Simulation summary

At the rVV10 level, LiCrBr4 in P2/m shows a compression modulus of 22 GPa.
According to PBEsol, cubic Cu₃AsSe₄ in P4̄3m has a compression modulus of 73 GPa.
At the PBEsol level, Li2AgAsSe2S2 in Fmm2 shows a compression modulus of 38 GPa.
According to PBEsol, CaZnSn in Pnma has a compression modulus of 53 GPa.
According to r2SCAN, monoclinic Pt₂NiCu₂Al₇ in Cm has a compression modulus of 125 GPa.
At the r2SCAN level, orthorhombic Ta₅VCrGa in Pmm2 (remark: doubtful) shows a compression modulus of 179 GPa.
At the HSE06 level, tetragonal Ga₂SiSe in I4̄2d shows a compression modulus of 63 GPa.
At the PBEsol level, hexagonal Zr₄AlC₂Sb in P6̄m2 shows a compression modulus of 137 GPa.
According to PBEsol, Pb2TaRuO6 in R-3 has a compression modulus of 197 GPa.
According to PET-OMat-S (machine-learned potential), cubic Cs₂TaI₆ in Fm3̄m has a compression modulus of 7 GPa.
At the PBEsol level, monoclinic Na₃AgAu₂C₆ in C2/m shows a compression modulus of 48 GPa.
At the PET-OMat-S (machine-learned potential) level, orthorhombic Pt₄NiAl₂Co₃ in Amm2 shows a compression modulus of 188 GPa.